Calculated properties

underdense amorphous InGaZnO4 of density 5.53 g/cm³, O atom (bonded to 2 In and 1 Ga; 2.66 Å from the defect) at interstitial H (charge +1; as a hydroxyl; nearest metals In at 2.5 Å, Zn at 2.6 Å, Zn at 2.8 Å, Ga at 2.9 Å and Zn at 3.2 Å) | LAK on r²SCAN geometries (remark: such values missed their lab check; a learned potential made the glass) | ¹⁷O quadrupolar coupling constant C_Q: 4.41 MHz
Rh (space group Fm-3m), O migration by the interstitial mechanism, under 1 bar each of H2O and H2, as if the solution stayed dilute and no compound formed | r²SCAN + harmonic transition-state theory (remark: this method missed its lab check on diffusivities) | log10 permeability in atoms/(m·s) at 100 °C: -45.4 | log10 permeability in atoms/(m·s) at 400 °C: -16.1 | log10 permeability in atoms/(m·s) at 800 °C: -2.3
bare alpha-Al2O3 (0001), C atom (bonded to 3 H and C) of intact adsorbed acetic acid, surface coverage 0.73 nm⁻² | r²SCAN on r²SCAN+rVV10 geometries (remark: at best metastable, as a reacted form is lower) | Bader atomic charge q(C) in the electronic ground state: 0.05 e | Bader charge of C with the core hole (hole charge included): -1.14 e | Bader electrons gained by the adsorbate upon core-hole creation (overestimates the charge transfer): 0.11
3R-MoS2 (space group No. 160), Ta in an interstitial position (Ta_i) | HSE06 (remark: a lower state may be missing; a less sure level; this method missed its lab check on levels) | FWHM at 300 K of the luminescence from electron capture by a centre of charge +3: 0.17 eV
gas-phase reaction Ru(C2H5)Cp(CO)2 + Si(O)(OSiH3)3 → Ru(CH3CH)Cp(CO)2 + Si(OH)(OSiH3)3, second reactant: a molecular model of a non-bridging oxygen, which is an Si-O radical; surface modeled: silica | ωB97X-D3(BJ) | S(products) − S(reactants) at 298 K and 1 bar: 4.4 J/(mol K) | vibrational zero-point term in Δ_rH: -6.7 kJ mol⁻¹
4-atom Ti cluster on the clean buckled-dimer Si(100)-p(2×2) surface, lowest total energy among the structures sampled, no cluster-surface reaction | HSE06+D3(BJ)//r²SCAN+rVV10 (remark: the same calculation in r2SCAN+rVV10 missed its lab check; may include a change of the surface itself; an atom lies within the surface; a much lower form may have been missed; rests on an intact structure that is metastable against reacting with the surface; the program warned about an electronic state; the flat form isn't level) | fragmentation energy, N → 2 + 2 atoms, both fragments adsorbed: 1.25 eV
gas-phase reaction CH2CHCHCCH2 → CH2CHCHCCH + H | a collision-limit estimate on ωB97M-V//PBE0-D3(BJ) with Lindemann falloff (remark: not checked against measurements) | log10 of the upper limit to the rate constant in s⁻¹ at 300 °C in 100 Pa of N2: -15.2
reaction C4H8NO4⁺(aq) ⇌ C4H7NO4(aq) + H⁺(aq), ligand, in any protonation state: iminodiacetate | DLPNO-CCSD(T)/CBS//B3LYP-D4 plus ωB97M-V/SMD solvation with no outer waters and a literature proton hydration energy (remark: the same calculation in ωB97M-V/SMD missed its lab check; the method's mean absolute error on like measurements is 3.2 log units) | pK_a at 25 °C: 1.7
BCl3 adsorbed on the clean MgO(100) surface, coverage 0.71 × 10¹⁴ cm⁻², molecular state | r²SCAN+rVV10 (remark: not checked against measurements; a bond of the surface opens) | E_slab+ads − E_slab − E_ads,free: -2.27 eV
HI* dissociation into H* and I* on O-covered Mo(110) (10.7 O atoms nm⁻²), slab area 1.12 × 10⁻¹⁴ cm² per cell | harmonic transition-state theory on rev-vdW-DF2 (remark: this method missed its lab check on clean surfaces' barriers; the layer rearranges into a lower form than its reference; the layer has a lower arrangement that the search missed; the saddle is mainly another motion than the bond's breaking) | log10 of the backward rate constant in site⁻¹ s⁻¹ at 300 °C and unit coverages: -3.9
the gas-phase ligand exchange ZnCl2 + SiH3N(CH3)2 → Zn(N(CH3)2)Cl + SiH3Cl | ωB97M-V//ωB97X-D3(BJ) (remark: not checked against measurements) | Δ_rH(298 K): 74.4 kJ mol⁻¹ | Gibbs free energy of reaction at 100 °C and 1 bar: 72.0 kJ mol⁻¹ | Gibbs free energy of reaction at 200 °C and 1 bar: 71.7 kJ mol⁻¹ | Gibbs free energy of reaction at 300 °C and 1 bar: 71.5 kJ mol⁻¹ | Gibbs free energy of reaction at 400 °C and 1 bar: 71.4 kJ mol⁻¹
Mo((CH3)3CN)2(CH3NCH2)(N(CH3)2) adsorbed on Si-terminated Mo3Si(110) | rev-vdW-DF2 | minimum Mo-Mo bond length between adsorbate and surface: 2.74 angstrom | minimum bond length from adsorbed-species molybdenum to surface silicon: 2.81 angstrom | minimum bond length from adsorbed-species carbon to surface molybdenum: 2.23 angstrom | minimum bond length from adsorbed-species nitrogen to surface silicon: 1.81 angstrom | minimum bond length from adsorbed-species nitrogen to surface molybdenum: 2.13 angstrom | longest intra-adsorbate Mo-N bond length: 2.33 angstrom
single oxygen vacancy with an added NH unit near the amorphous HfO2/amorphous InGaZn4O7 heterointerface, a-InGaZn4O7 side of interface 1, d = 0.6 Å | TASK (remark: one site in one model; the glass itself may hold the carrier; the passivant doesn't stay bonded at the defect; includes a wider rearrangement of the stack; the same calculation in HSE06 missed its lab check) | thermodynamic transition level ε(+4/0) relative to the valence band maximum of amorphous InGaZn4O7: 0.30 eV
Ta (space group No. 229), free-standing wire, 0.57 nm across and running along [111],, 4 atoms in one repeat length | r²SCAN (remark: this method missed its lab check on elements' work functions; partly reconstructed from the ideal cut; magnetic here, unlike the bulk, perhaps spuriously) | WF: 3.86 eV
gas-phase dissociative ionization e⁻ + SiH3Ph → SiH2Ph⁺ + H + 2 e⁻ | r²SCAN-D4//ωB97X-D3(BJ) (remark: not checked against measurements) | thermodynamic threshold (T = 0 K): 10.51 eV
Al(Me-amd)Cl2 adsorption on the Al/Ni-terminated (110) surface of NiAl, Me-amd: N,N'-dimethylacetamidinate | optB88-vdW//rev-vdW-DF2 (remark: the same calculation in rev-vdW-DF2 missed its lab check) | chemisorption or physisorption energy (negative if bound): -1.66 eV | formation energy with Al(s), CH4(g), NH3(g), HCl(g) and H2(g) as reference species: -1.07 eV